PET-MAD-S 1.6+D3(BJ) (machine-learned potential) gives Ga<sub>4</sub>SeS<sub>5</sub> (P1) an arithmetic mean of the Voigt and Reuss shear moduli of 26.86 GPa, a VRH-averaged elastic modulus E of 66.46 GPa, a max. Γ phonon freq. (computed cell) of 395.6 cm-1 and an alloy formation enthalpy from the Cc parent compounds Ga<sub>2</sub>Se<sub>3</sub> and Ga<sub>2</sub>S<sub>3</sub> of 5.573 meV per atom.
PBE0 gives the (11-20) surface of KYF<sub>4</sub> (potassium yttrium fluoride) (R-3m) (slab thickness = 10.1 Å) a computed energy gap of 8.94 eV.
When Ag (Fm-3m) is measured, the mean surface energy is 1.14 J/m² (crystal-vapour). DFT (PBE) predicts that the (0001) surface of hcp Ag (P63/mmc) (19.1 Å film) has a surface energy of 0.75 J/m^2.
DFT (PBEsol) predicts that Sc3Al2N5 (Immm) has an average volume per atom of 10.1 Å³/atom.